{"compound": "Ti-doped tetragonal HfO2 (P42/nmc) with 12.5% of the cation sites substituted", "system": "in-plane lattice fixed to the polar phase's (111) plane at -2% biaxial strain, most stable orientation of this phase, one Hf28Ti4O64 special quasirandom structure", "method": "r²SCAN+rVV10", "remark": "this method missed its lab check; the tetragonal cell is distorted, and is tetragonal only on average; linear only in small fields; functionals disagree widely; the atoms moved further after the cell was relaxed, which leaves some stress", "mean static k value at fixed strain": 36.4, "static κ normal to the film at fixed strain, fourfold axis about 55° off the film normal": 27.8, "lowest principal clamped static permittivity ε^S": 18.6, "intermediate principal value of the clamped static dielectric tensor": 31.5, "largest principal static dielectric constant at fixed strain": 59.1}
{"compound": "La- and Cl-doped o-ZrO2 (Pca2₁), La on 3.12% of cation sites and Cl on 1.56% of anion sites", "system": "zero stress, one Zr31LaO63Cl special quasirandom structure (SQS)", "method": "PBEsol", "mean static k value at fixed strain": 27.0, "static dielectric constant for E ∥ a (long axis), clamped cell": 23.2, "ε22^S (static)": 29.8, "static dielectric tensor component ε33 at fixed strain, with 3 along the polar axis c": 28.1}
{"compound": "P42/nmc Hf0.5Zr0.5O2 containing 6.25 cation% Sn and non-compensating O vacancies on 3.12% of the O sublattice", "system": "zero stress, one Hf15Zr15Sn2O62 special quasirandom structure (SQS)", "method": "HSE06", "remark": "the same calculation in r2SCAN+rVV10 missed its lab check; the tetragonal cell is distorted, and is tetragonal only on average", "mean static k value at fixed strain": 34.8, "lowest principal clamped static permittivity ε^S": 19.1, "intermediate principal value of the clamped static dielectric tensor": 38.8, "largest principal static dielectric constant at fixed strain": 46.6}
{"compound": "HfO2 with the monoclinic P21/c structure, Mn acceptors on 6.25% of the cation sublattice, O-site vacancies (3.12%) providing charge compensation", "system": "zero stress, one Hf30Mn2O62 special quasirandom structure (SQS)", "method": "r2SCAN", "mean static k value at fixed strain": 17.2, "lowest principal clamped static permittivity ε^S": 14.9, "intermediate principal value of the clamped static dielectric tensor": 17.9, "largest principal static dielectric constant at fixed strain": 18.9}